crystal, space group, functional, remark, result
Sm₂(SeO₃)₃, P1̄, r²SCAN, 4f levels left out, dE_g/dP -30.4 meV/GPa; computed ∂Eg/∂(ln V) 1.15 eV; computed aV (lowest direct gap) 0.86 eV; hydrostatic bulk modulus 37.7 GPa
Ge₃As₄, P4̄3m, r²SCAN, -, bulk modulus B0 55 GPa
RbGaCl3, P21/c, r²SCAN+rVV10, -, formation energy relative to the convex hull 12 meV/atom; cohesive energy 3.32 eV per atom; density 2.82 g/cc
FeRu₂(CO)₆Cl₆·8H₂O, P1̄, r²SCAN+U+rVV10, -, formation energy relative to the convex hull 20 meV/atom; density 2.30 g/cc